Computed values

When InGaPSb (R3m) (on the lattice of InAlPSb) is calculated with HSE06, the calculated E_gap is 0.00 eV.
We ran r²SCAN on C2 Nb3 Si2 V1 (Pm) and found that its near-Fermi-level density of states (DOS, window half-width ≈ 0.2 eV) is 0.486 states/eV per atom.
We ran r²SCAN on Ge3 Mn4 Pb1 Sr2 (Amm2) (remark: doubtful: it relaxed to a cell whose proportions differ from the given one's by over 8%) and found that its longitudinal wave speed cL in a polycrystal is 4.075 km/s, its polycrystalline transverse sound velocity is 2.421 km/s and its Debye temperature ΘD from the average sound velocity is 283.1 K.
When Al6 Cu1 Ir1 (P4/mmm) is calculated with r²SCAN, the near-Fermi-level density of states (DOS, window half-width ≈ 0.2 eV) is 0.347 states/eV per atom.
We ran SCAN on Al1 Ba1 Hf1 Ir1 (F-43m) and found that its ΔEf is 0.04 eV/atom.
We ran PBEsol on Pt2 Sc1 Zn3 (P6/mmm) ((0001) plane strained biaxially by -0.5%) (remark: without LO-TO splitting) and found that its highest Γ-point phonon frequency is 301 1/cm.
We ran MS-PBEl on Ag1 Au1 Cu2 (P2/m) (constrained to the Pd2AgAu lattice) and found that its near-Fermi-level density of states (DOS, window half-width ≈ 0.2 eV) is 0.321 states/eV per atom and its ⟨vF⟩ is 10.29 10⁵ m/s.
We ran LDA on Cd2Sn2As2BiSb (C2) and found that its cell volume per atom is 31.1 Å³/atom.
We ran r²SCAN on Ga3 Ru2 (I4/mmm) (uniaxially strained by +0.75% along [100]) and found that its lowest q = 0 optical phonon frequency ν_opt (minus sign if imaginary) is 108.3 1/cm.
We ran r²SCAN on Ag2 Mg1 S4 Ti1 (I-4) and found that its ΔEf is -1.02 eV/atom.
When Cl6 P1 Rb1 (C2/m) is calculated with PBEsol (remark: without LO-TO splitting), the highest Γ-point phonon frequency is 449 1/cm.
When MgScZnNi (F-43m) is calculated with r2SCAN+rVV10, the ΔEf is -0.28 eV/atom.